{"formula": "PbTl₂GeTe₂", "sg": "R3m", "xc": "PBE+D3(BJ)", "electronic density of states near the Fermi level (within about 0.2 eV) [states/eV per atom]": 0.161}
{"formula": "NbWS₄", "sg": "Cm", "case": "isolated sheet, 1-layer", "xc": "r²SCAN+D3(BJ)", "electronic density of states near the Fermi level (within about 0.2 eV) [states/eV per atom]": 0.404}
{"formula": "NbW₃", "sg": "Cmmm", "xc": "WC", "electronic density of states near the Fermi level (within about 0.2 eV) [states/eV per atom]": 0.400, "average Fermi velocity [10⁵ m/s]": 7.339}
{"formula": "Ta", "case": "(111) thin film, thickness ~10 Å, Fe replacing the outermost Ta atoms", "xc": "LDA", "electronic density of states near the Fermi level (within about 0.2 eV) [states/eV per atom]": 1.436, "spin polarisation of the electronic states near the Fermi level [%]": 4.23, "maximum spin magnetic moment on a single atom [μ_B]": 1.335}
{"formula": "WMo2", "sg": "Fmmm", "case": "(100) surface, 7.8 Å film", "xc": "PBE", "electronic density of states near the Fermi level (within about 0.2 eV) [states/eV per atom]": 1.146}
{"formula": "TiGeSi(001) surface", "sg": "C2/c", "case": "thickness t = 4.3 Å", "xc": "PBEsol", "electronic density of states near the Fermi level (within about 0.2 eV) [states/eV per atom]": 0.769}
{"formula": "CuZnO₂(110) surface", "sg": "Pmma", "case": "thickness t = 6.0 Å", "xc": "r²SCAN+D3(BJ)-ATM", "electronic density of states near the Fermi level (within about 0.2 eV) [states/eV per atom]": 0.442}
{"formula": "ordered Ta₀.₅Nb₀.₅As₀.₅P₀.₅(010) surface", "sg": "Imm2", "case": "thickness t = 6.8 Å", "xc": "r²SCAN", "electronic density of states near the Fermi level (within about 0.2 eV) [states/eV per atom]": 0.507}
{"formula": "ZrTi₂N₃(101̄0) surface", "sg": "P3̄m1", "case": "thickness t = 8.0 Å", "xc": "r²SCAN", "electronic density of states near the Fermi level (within about 0.2 eV) [states/eV per atom]": 0.452}
{"formula": "ordered InP₀.₅Sb₀.₅", "sg": "P3m1", "xc": "PBE", "electronic density of states near the Fermi level (within about 0.2 eV) [states/eV per atom]": 0.051}
{"formula": "TiO", "sg": "P-62m", "case": "(10-10) surface, 15.6 Å film", "xc": "PBE", "electronic density of states near the Fermi level (within about 0.2 eV) [states/eV per atom]": 0.418}
{"formula": "ordered Hf₀.₅Ti₁.₅N(010) surface", "sg": "Amm2", "case": "thickness t = 13.9 Å", "xc": "PBE", "electronic density of states near the Fermi level (within about 0.2 eV) [states/eV per atom]": 0.678}
{"formula": "HfTiN2", "sg": "Pmmn", "xc": "PBE", "electronic density of states near the Fermi level (within about 0.2 eV) [states/eV per atom]": 0.371}
{"formula": "LaB6", "sg": "Pm-3m", "case": "(110) surface, 5.8 Å film", "xc": "LDA", "electronic density of states near the Fermi level (within about 0.2 eV) [states/eV per atom]": 0.457}
{"formula": "HfTiC(100) surface", "sg": "Cmmm", "case": "thickness t = 7.1 Å", "xc": "PBE", "electronic density of states near the Fermi level (within about 0.2 eV) [states/eV per atom]": 1.057}
{"formula": "Ta2CuAl", "sg": "Pmmm", "case": "(110) surface, 9.3 Å film", "xc": "LDA", "electronic density of states near the Fermi level (within about 0.2 eV) [states/eV per atom]": 0.829}
{"formula": "FeB-type ZrSi(001) surface", "case": "thickness t = 7.9 Å", "xc": "PBEsol", "electronic density of states near the Fermi level (within about 0.2 eV) [states/eV per atom]": 0.907}
{"formula": "NiAs-type NiTe(101̄0) surface", "case": "thickness t = 13.8 Å", "xc": "WC", "electronic density of states near the Fermi level (within about 0.2 eV) [states/eV per atom]": 0.668}
{"formula": "Ni₂In₃(101̄0) surface", "sg": "P3̄m1", "case": "thickness t = 11.3 Å", "xc": "PBEsol", "electronic density of states near the Fermi level (within about 0.2 eV) [states/eV per atom]": 0.497}
{"formula": "zinc-blende GaBi(110) surface", "sg": "F4̄3m", "case": "thickness t = 6.7 Å", "xc": "vdW-DF-cx", "electronic density of states near the Fermi level (within about 0.2 eV) [states/eV per atom]": 0.131}
{"formula": "B2 YIr(110) surface", "case": "thickness t = 19.1 Å", "xc": "r²SCAN", "remark": "doubtful", "electronic density of states near the Fermi level (within about 0.2 eV) [states/eV per atom]": 0.548}
{"formula": "Au", "sg": "Fm-3m", "case": "(111) surface, 14.1 Å film", "xc": "PBEsol+D3(BJ)", "electronic density of states near the Fermi level (within about 0.2 eV) [states/eV per atom]": 0.293}
{"formula": "RuRhCoAl3", "sg": "Amm2", "case": "(010) surface, 6.2 Å film", "xc": "r²SCAN", "electronic density of states near the Fermi level (within about 0.2 eV) [states/eV per atom]": 0.633}
{"formula": "CoPd₅I₂", "sg": "I4/mmm", "case": "isolated sheet, 1-layer", "xc": "LDA", "electronic density of states near the Fermi level (within about 0.2 eV) [states/eV per atom]": 1.482, "spin polarisation of the electronic states near the Fermi level [%]": -62.26, "maximum spin magnetic moment on a single atom [μ_B]": 2.290}
{"formula": "TiS₂", "sg": "P3̄m1", "case": "isolated sheet, 1-layer", "xc": "LDA (VWN)", "remark": "doubtful", "electronic density of states near the Fermi level (within about 0.2 eV) [states/eV per atom]": 0.175}
{"formula": "Cu", "sg": "Fm-3m", "case": "(111) surface, 10.3 Å film", "xc": "PBE", "electronic density of states near the Fermi level (within about 0.2 eV) [states/eV per atom]": 0.283}
{"formula": "ZrTiN(100) surface", "sg": "Cmmm", "case": "thickness t = 6.9 Å", "xc": "r²SCAN+SOC", "electronic density of states near the Fermi level (within about 0.2 eV) [states/eV per atom]": 0.583}
{"formula": "VSSe", "sg": "P63mc", "case": "sheet, 3 layers", "xc": "PBE+D3(BJ)", "electronic density of states near the Fermi level (within about 0.2 eV) [states/eV per atom]": 0.804}
{"formula": "hexagonal MgB₂(112̄0) surface", "case": "thickness t = 7.7 Å", "xc": "PBE+D3(BJ)", "electronic density of states near the Fermi level (within about 0.2 eV) [states/eV per atom]": 0.332}
{"formula": "TaSi₂(001) surface", "sg": "I4/mmm", "case": "thickness t = 12.2 Å", "xc": "PBE", "electronic density of states near the Fermi level (within about 0.2 eV) [states/eV per atom]": 0.327}
{"formula": "RuFeBr6", "sg": "R3", "case": "sheet, 2 layers", "xc": "LDA", "remark": "doubtful", "electronic density of states near the Fermi level (within about 0.2 eV) [states/eV per atom]": 1.105, "spin polarisation of the electronic states near the Fermi level [%]": 18.85, "maximum spin magnetic moment on a single atom [μ_B]": 3.413}
{"formula": "Fe2SeTe", "sg": "Pmmn", "case": "(100) surface, 5.8 Å film", "xc": "PBEsol", "electronic density of states near the Fermi level (within about 0.2 eV) [states/eV per atom]": 1.000, "spin polarisation of the electronic states near the Fermi level [%]": -43.97, "maximum spin magnetic moment on a single atom [μ_B]": 1.593}